Calculated properties

ordered Si0.5Sn0.25Ge0.25 (P4/mmm), (110) surface plane, 8.2 Å film; r2SCAN; work function Φ: 4.48 eV
FeB-type TiSi (Pnma), (100) surface, 9.8 Å film; PBE; work function Φ: 2.98 eV
hafnium ditelluride (HfTe2) (P-3m1), free-standing 2D crystal, 2 layers; LDA; work function Φ: 5.05 eV
AlCuRu (F-43m), (110) surface plane, 6.0 Å film; PW91; work function Φ: 4.48 eV